Calculated properties

Q: What does harmonic transition-state theory on r²SCAN+rVV10//rev-vdW-DF2 give for the surface reaction CH3C(C)CHC(CH3)CHO_ads → CH3C(C)CC(CH3)CHO_ads + H_ads on single-crystal Ru(10-11) (remark: the same calculation in rev-vdW-DF2 missed its lab check on barriers)?
A: The log10(kf/s⁻¹) at 200 °C is 6.9, the log10(kf/s⁻¹) at 300 °C is 8.1, the log10(kf/s⁻¹) at 400 °C is 8.9 and the lg(k_rev/s⁻¹) at 300 °C, site-normalised, unit coverages is 3.4.